| crystal | symmetry | theory | shear modulus [GPa] | Young's modulus [GPa] |
|---|---|---|---|---|
| rubidium gallium aluminum fluoride Rb2GaAlF6 | Fm-3m, No. 225 | r2SCAN+rVV10 | 17 | 47 |